Calculated properties

Sr2SnPbO6 (space group I4/m)
functional: MACE-MPA-0 (machine-learned potential)
remark: without LO-TO splitting
top optical phonon: 671 cm-1

SrCdPCl (space group Pmm2, orthorhombic), in the unit cell of CaCdPCl
functional: PET-OMat-S (machine-learned potential)
bulk modulus: 54 GPa

ordered Sn$_{0.375}$Si$_{0.625}$ (space group R3m, rhombohedral), +2.4% biaxial strain parallel to (0001)
functional: MACE-MPA-0 (machine-learned potential)
energy relative to the unstrained cell: 11.05 meV/atom
mean in-plane stress, positive in tension: 2.764 GPa

PtPdGeSi (space group Pm, monoclinic), uniaxially strained by +1.6% along [100]
functional: DFT (r2SCAN)
longest distance from Ge to its first shell of neighbours: 2.954 Å
mean transverse strain: -0.558 %

ordered SrHf$_{0.5}$Zr$_{0.5}$O$_{3}$ (space group Pmna, orthorhombic)
functional: SCAN
remark: doubtful: it includes the strain energy of another functional's geometry
energy relative to the C2/m order: 0.998 meV/atom

CuAu-I ordered In$_{0.5}$Ga$_{0.5}$As (space group P$\bar{4}$m2, tetragonal)
functional: PET-MAD-S 1.6+D3(BJ) (machine-learned potential)
shear modulus (Hill average): 32.12 GPa
Young's modulus (Hill average): 81.85 GPa
elastic constant C11: 108.8 GPa
elastic constant C12: 24.43 GPa
elastic constant C13: 46.75 GPa
elastic constant C33: 90.46 GPa

LiLa4AuO8 (space group Cmmm), +4.5% uniaxial strain along [001], other dimensions held
functional: DFT (PBE)
theoretical smallest direct gap: 1.714 eV

VTi3Si2Ge2 (space group Pm), +2.4% biaxial strain in the (010) plane, other dimensions held
functional: SevenNet-0 (machine-learned potential)
energy relative to the unstrained cell: 13.59 meV/atom
mean in-plane stress, positive in tension: 5.629 GPa